Computed values

With DFT (r2SCAN), we obtain for La₂Ni₄Ga₃Al [P4̄m2] a Re ε_r at 633 nm wavelength of -6.9 and an imaginary part of the dielectric constant at a wavelength of 633 nm of 16. Calculations on BaLa₂NbN₄ [Cmcm] with DFT (r2SCAN) yield a Re ε_r at 633 nm wavelength of 4.3 and an imaginary part of the dielectric constant at a wavelength of 633 nm of 0.80. Calculations on Ag5Ga7 [C2/m] with DFT (r2SCAN) yield a Re ε_r at 633 nm wavelength of -23 and an imaginary part of the dielectric constant at a wavelength of 633 nm of 24. With DFT (r2SCAN), we obtain for TbAg2Si2 [I4/mmm] a Re ε_r at 633 nm wavelength of 0.01 and an imaginary part of the dielectric constant at a wavelength of 633 nm of 16.